{"formula": "Y14Ge4O29F5", "sg": "P1", "xc": "r2SCAN meta-GGA", "⟨q_Bader⟩(Y) [e]": 2.28, "⟨q_Bader⟩(Ge) [e]": 2.44, "⟨q_Bader⟩(O) [e]": -1.29, "⟨q_Bader⟩(F) [e]": -0.83}
{"formula": "Y4FeBi", "sg": "C2/c, No. 15", "xc": "r2SCAN meta-GGA", "⟨q_Bader⟩(Y) [e]": 1.10, "⟨q_Bader⟩(Fe) [e]": -2.34, "⟨q_Bader⟩(Bi) [e]": -2.05}